With GGA-PBEsol, we obtain for interstitial B at the Σ3 (112)[1-10] symmetric tilt grain boundary in L12 Al3Sc (solute coverage of 0.61 nm⁻²) (remark: not checked against measurements) a segregation energy relative to the equivalent site in bulk Al3Sc (negative if bound), most stable site of -1.16 eV.